First-principles data

formula; symmetry; functional; density of states N(E) averaged over approximately E_F ± 0.4 eV [states/eV per atom]
Si4Ge3C; Cm, No. 8; vdW-DF3-opt2; 0.084